First-principles data

| Compound | Symmetry | Case | Functional | Result |
|---|---|---|---|---|
| (110)-oriented Ba<sub>5</sub>CrN<sub>5</sub> surface | C2/m, No. 12 | N-terminated, with Ba and Ba beneath | r2SCAN+rVV10 | outer atoms move out from slab middle (N) -0.33 Å |
| LaC<sub>6</sub>N<sub>9</sub> (lanthanum dicyanamide) | Cmcm, No. 63 | (021) face, N-terminated, with 2 C, 2 N, N and 2 C beneath | r²SCAN | outer atoms move out from slab middle (N) -0.24 Å |
| TlZnPO4 | P21 | (100) surface, ending in Tl over O | r²SCAN | outer atoms move out from slab middle (Tl) -0.23 Å |
| LaY3O6 | Ia-3 | (111) surface, ending in 3 O over 6 O | r²SCAN | outer atoms move out from slab middle (O) -0.12 Å |